Computed values

compound; system; method; remark; W 4f7/2 XPS peak position on a Fermi-referenced binding-energy scale calibrated with one measured line [eV]; W 4f7/2 relative binding energy (substrate line set to zero) [eV]
bare (110)-oriented tungsten surface; "surface W atom (bonded to H and 10 W; level with the adsorbate-free surface's top heavy atom; one of 3 alike) beside adsorbed atomic H, surface coverage 0.88 nm⁻²"; PBEsol ΔSCF on r2SCAN+rVV10 geometries; its lab check passed, but had no case like this; 31.24; -0.15